{"formula": "step in which adsorbed NH₂ and adsorbed O react to give adsorbed NH and adsorbed OH on Rh(100)", "xc": "optB88-vdW//rev-vdW-DF2", "remark": "not checked against measurements", "reaction energy (each species adsorbed separately) [eV]": -0.16}